DFT results

## pristine W(110), reaction [C4H12NSi]* + Ta(NMe2)5 → NMe2* + [C4H12NSi]Ta(NMe2)4* (Ta(NMe2)5 = pentakis(dimethylamido)tantalum) at a full inhibitor layer of bis(dimethylamino)dimethylsilane (bound by SiMe2(NMe2)2 → SiC4H12N* + C2H6N*; 1.3 per nm²), 1.48 nm² of surface per supercell
optB88-vdW//r2SCAN+rVV10 results
remark: not checked against measurements; from a constrained structure, not a true saddle
E_TS relative to the separated reactants: 3.64 eV
energy barrier with respect to the adsorbed state: 4.55 eV

## hydroxylated m-ZrO2(-111) with 4.5 bridging OH/nm², reaction [C4H8O]H* + Ru(EtCp)2 → [C4H8O]Ru(EtCp)* + EtCpH (Ru(EtCp)2 = bis(ethylcyclopentadienyl)ruthenium) at a full inhibitor layer of butanal (bound by butanal + H* → C4H9O*; 3.0 per nm²), less one molecule per cell,, 1.33 nm² of surface per supercell
ωB97M-V//r2SCAN+rVV10 results
remark: not checked against measurements; an unconfirmed saddle
E_TS relative to the separated reactants: 1.80 eV
energy barrier with respect to the adsorbed state: 3.12 eV

## a-HfO2 with a surface OH coverage of 6.7 per nm², reaction O-H* + Hf(NMe2)4 → O-Hf(NMe2)3* + HNMe2 (Hf(NMe2)4 = tetrakis(dimethylamido)hafnium) at a full inhibitor layer of acetylacetone (enol) (bound by Hacac + OH* → C5H7O2* + H2O; 3.3 per nm²), less one molecule per cell,, 1.19 nm² of surface per supercell
optB88-vdW//r2SCAN+rVV10 results
remark: not checked against measurements; a surface atom is drawn up, over an unknown barrier; an unconfirmed saddle; one patch of a glass that a learned potential made
E_TS relative to the separated reactants: 0.40 eV
energy barrier with respect to the adsorbed state: 1.39 eV
shift of the transition-state energy by the inhibitor, inhibited less uninhibited surface, each at its best site: 2.41 eV

## methylated amorphous SiO2 with 2.8 Si-CH3/nm² and 1.4 OH/nm² (model of SiOCH), reaction O-H* + Ru(cymene)(chd) → O-Ru(cymene)(chd·H)* (Ru(cymene)(chd) = (1,3-cyclohexadiene)(p-cymene)ruthenium) at a full inhibitor layer of bis(dimethylamino)dimethylsilane (bound by SiMe2(NMe2)2 + H* → SiC4H12N* + C2H7N; 0.7 per nm²), 1.45 nm² of surface per supercell
ωB97M-V//r2SCAN+rVV10 results
remark: not checked against measurements; from a constrained structure, not a true saddle; one patch of a glass that a learned potential made; the slab may have a lower form
E_TS relative to the separated reactants: 1.04 eV
energy barrier with respect to the adsorbed state: 2.03 eV
shift of the transition-state energy by the inhibitor, inhibited less uninhibited surface, each at its best site: 1.14 eV

## a-Al2O3 with a surface OH coverage of 7.2 per nm², reaction O-H* + Ru(tmm)(CO)3 → O-Ru(CO)3(tmm·H)* (Ru(tmm)(CO)3 = tricarbonyl(trimethylenemethane)ruthenium) at a full inhibitor layer of ethanol (bound by EtOH + OH* → C2H5O* + H2O; 5.4 per nm²), less one molecule per cell,, 1.11 nm² of surface per supercell
rev-vdW-DF2//r2SCAN+rVV10 results
remark: not checked against measurements; one patch of a glass that a learned potential made; the slab has a lower form
E_TS relative to the separated reactants: 2.20 eV
energy barrier with respect to the adsorbed state: 2.86 eV
shift of the transition-state energy by the inhibitor, inhibited less uninhibited surface, each at its best site: 1.50 eV
reaction energy with the products still adsorbed, referenced to the separated reactants: 1.63 eV

## pristine Cu(111), reaction Ru(EtCp)2 → C14H17Ru* + H* (by C-H scission; Ru(EtCp)2 = bis(ethylcyclopentadienyl)ruthenium) at a full inhibitor layer of HCOOH (bound by HCOOH → CHO2* + ½ H2; 6.7 per nm²), 1.48 nm² of surface per supercell
r2SCAN+rVV10 results
remark: not checked against measurements; an unconfirmed saddle; the inhibitors move aside, over an unknown barrier
E_TS relative to the separated reactants: 1.68 eV
energy barrier with respect to the adsorbed state: 2.66 eV
shift of the transition-state energy by the inhibitor, inhibited less uninhibited surface, each at its best site: 1.72 eV

## amorphous Si3N4, surface groups: 4.3 NH2/nm² + 4.3 NH/nm², reaction Ru(dmbd)(CO)3 → Ru(dmbd)(CO)2* + CO (Ru(dmbd)(CO)3 = tricarbonyl(2,3-dimethylbutadiene)ruthenium) at a full inhibitor layer of acetic acid (bound by AcOH + NH2* → C2H3O2* + NH3; 4.3 per nm²), less one molecule per cell,, 1.16 nm² of surface per supercell
optB88-vdW//r2SCAN+rVV10 results
remark: not checked against measurements; an unconfirmed saddle; its edge-sharing tetrahedra may be unusually reactive; one patch of a glass that a learned potential made; the slab has a lower form
E_TS relative to the separated reactants: 0.98 eV
energy barrier with respect to the adsorbed state: 1.93 eV
shift of the transition-state energy by the inhibitor, inhibited less uninhibited surface, each at its best site: 0.22 eV

## pristine Ru(0001), reaction Hf(NMe2)4 → C8H23HfN4* + H* (by C-H scission; Hf(NMe2)4 = tetrakis(dimethylamido)hafnium) at a full inhibitor layer of bis(dimethylamino)dimethylsilane (bound by SiMe2(NMe2)2 → SiC6H17N2* + ½ H2; 1.9 per nm²), less one molecule per cell,, 1.57 nm² of surface per supercell
r2SCAN+rVV10 results
remark: not checked against measurements; an unconfirmed saddle
E_TS relative to the separated reactants: -0.74 eV
energy barrier with respect to the adsorbed state: 0.46 eV
shift of the transition-state energy by the inhibitor, inhibited less uninhibited surface, each at its best site: 2.84 eV

## MgSiO3 in the amorphous state, reaction Si-O + NH3 → Si-NH2 + H-O of one molecule with one Si-O bond, one bond chosen as representative, 1.63 Å long, coordination 4 O at the attacked Si and 2 Si at the leaving O, angle at that O 125°
r2SCAN+rVV10 results
remark: barely checked against measurements; a learned potential made the glass; other bonds change too; probably about 0.2 eV too low, to judge by coupled cluster on molecules; the search is unsure in glasses with a metal
E_TS (vs. free gas + empty glass): 2.75 eV

## amorphous TiO2 with 4.1 OH per nm², reaction O-H* + MoO2Cl2 → O-MoO2Cl* + HCl at a full inhibitor layer of aniline (bound by aniline + OH* → C6H6N* + H2O; 2.7 per nm²), 1.46 nm² cell
optB88-vdW//r2SCAN+rVV10 results
remark: not checked against measurements; one patch of a glass that a learned potential made
E_TS relative to the separated reactants: -1.00 eV
energy barrier with respect to the adsorbed state: 0.47 eV
shift of the transition-state energy by the inhibitor, inhibited less uninhibited surface, each at its best site: -0.23 eV
reaction energy with the products still adsorbed, referenced to the separated reactants: -1.15 eV
ΔE_rxn (separated reactants → separated products): -0.56 eV

## pristine Co(0001), reaction HfCl4 → HfCl3* + Cl* at a full inhibitor layer of ethanol (bound by EtOH → C2H5O* + ½ H2; 5.4 per nm²), less one molecule per cell,, 1.47 nm² of surface per supercell
rev-vdW-DF2//r2SCAN+rVV10 results
remark: not checked against measurements; the inhibitors move aside, over an unknown barrier; the reference layer relaxed to a lower form; the top may be a constrained point on the way into the layer
E_TS relative to the separated reactants: 0.19 eV
shift of the transition-state energy by the inhibitor, inhibited less uninhibited surface, each at its best site: 1.93 eV

## amorphous Si28B6P4O75 (BPSG, 3 B : 2 P : 14 Si), reaction P-O + H2 → P-H + H-O of one molecule with one P-O bond, breaking one 1.57 Å bond picked to give a low-energy product, where the target P has 4 bonds to O and the outgoing O has 1 to P and 1 to Si, meeting at 163°
rev-vdW-DF2 on r2SCAN+rVV10 geometries results
remark: barely checked against measurements; the glass is a bond-switching model; probably about 0.2 eV too low, to judge by coupled cluster on molecules; the highest of 2 saddles; the H passes by way of another atom; a higher saddle may lie on the way
E_TS (vs. free gas + empty glass): 2.10 eV
energy barrier relative to the most stable pre-reaction complex at the bond: 2.19 eV

## pristine Mo(110), reaction Mo(NtBu)2(NMe2)2 → Mo(NtBu)2(NMe2)* + NMe2* (Mo(NtBu)2(NMe2)2 = bis(tert-butylimido)bis(dimethylamido)molybdenum) at a full inhibitor layer of (dimethylamino)trimethylsilane (bound by SiMe3(NMe2) → SiC5H14N* + ½ H2; 2.0 per nm²), 1.54 nm² of surface per supercell
r2SCAN+rVV10 results
remark: not checked against measurements; the inhibitors move aside, over an unknown barrier
E_TS relative to the separated reactants: 1.02 eV
energy barrier with respect to the adsorbed state: 2.32 eV
shift of the transition-state energy by the inhibitor, inhibited less uninhibited surface, each at its best site: 5.68 eV

## bare TiN(100) slab, reaction [C5H7O2]* + Ru(PhEt)(Et-chd) → [C5H7O2]Ru(PhEt)* + Et-chd (Ru(PhEt)(Et-chd) = (1-ethyl-1,4-cyclohexadiene)(ethylbenzene)ruthenium) at a full inhibitor layer of acetylacetone (enol) (bound by Hacac → C5H7O2* + ½ H2; 3.4 per nm²), 1.78 nm² of surface per supercell
r2SCAN+rVV10 results
remark: not checked against measurements; from a constrained structure, not a true saddle
E_TS relative to the separated reactants: 4.48 eV
energy barrier with respect to the adsorbed state: 5.18 eV